DFT results

Crystal, System, Theory, Remark, Initial-state Ga 1s binding energy relative to the average for gallium in the defect-free film [eV], Initial-state gallium 1s core-electron binding energy minus that of the same atom without the defect [eV]
underdense amorphous InGaZnO4 of density 5.53 g/cm³, "Ga atom (bonded to 4 O; 3.72 Å from the defect) at interstitial H (charge -1; as a hydroxyl; nearest metals Zn at 2.6 Å, In at 2.8 Å, Ga at 2.9 Å, Ga at 2.9 Å and In at 3.1 Å)", r2SCAN, "not checked against measurements; a learned potential made the glass; it may ionize in a larger cell; metals trap two of the electrons, and in HSE06 such forms are almost never as stable as charge +1; without the cell's charged background, about 0.2 eV higher per unit of positive charge; with the core hole its sign may differ", -0.02, 0.03